First-principles data

We ran r²SCAN on LaN$_3$O$_7$Sr$_5$V$_2$ (P2$_1$) and found that its bulk modulus is 73 GPa.

We ran r²SCAN on AgGaSc$_2$ (Fm$\bar{3}$m) and found that its bulk modulus is 89 GPa.